At the HSE06 on r²SCAN geometries level, Al on Si's site at the C core of the basal 90° Shockley partial in SiC in P63mc (4H polytype, Burgers vector 1/3⟨1-100⟩, line along ⟨11-20⟩, glide plane (0001), core structure: glide set, with the single-period reconstruction, one defect per 12.3 Å of line) (remark: the same calculation in r2SCAN missed its lab check in Si) shows an E_b to the dislocation (E_b > 0 attractive), E_F − E_VBM = 0.51 eV of 0.70 eV and an E_b to the dislocation (E_b > 0 attractive), E_F − E_VBM = 2.61 eV of 0.47 eV.

According to HSE06 on r²SCAN geometries, Ga-site Si at a perfect (undissociated) screw dislocation in cubic GaP (gallium(III) phosphide) in F-43m, no. 216 (Burgers vector 1/2⟨110⟩, line along ⟨110⟩, core structure: glide set, reconstructed with a double period, one defect per 15.4 Å of line) (remark: the same calculation in r2SCAN missed its lab check in Si) has an E_b to the dislocation (E_b > 0 attractive), E_F − E_VBM = 0.4 eV of 0.20 eV and an E_b to the dislocation (E_b > 0 attractive), E_F − E_VBM = 1.74 eV of 1.20 eV.

At the HSE06 on r²SCAN geometries level, vanadium replacing silicon at the Shockley partial of 90° character in cubic Si (silicon) in Fd-3m, no. 227 (Burgers vector 1/6⟨112⟩, line along ⟨110⟩, glide plane (111), core structure: glide set, with the single-period reconstruction, one defect per 15.4 Å of line) (remark: the same calculation in r2SCAN missed its lab check; the clean core has a lower form, which was corrected for) shows an E_b to the dislocation (E_b > 0 attractive), E_F − E_VBM = 0.1 eV of 1.49 eV and an E_b to the dislocation (E_b > 0 attractive), E_F − E_VBM = 0.98 eV of 1.13 eV.

At the RPBE on PBEsol geometries level, Re solute substituting for W at the screw dislocation with Burgers vector 1/2⟨111⟩ in cubic W (tungsten) in Im-3m, no. 229 (Burgers vector b = 1/2⟨111⟩, ξ = ⟨111⟩, linear defect density of 1 per 8.2 Å) (remark: the same calculation in r2SCAN missed its lab check) shows a segregation energy to the dislocation, sign chosen so that positive means attraction of 0.22 eV.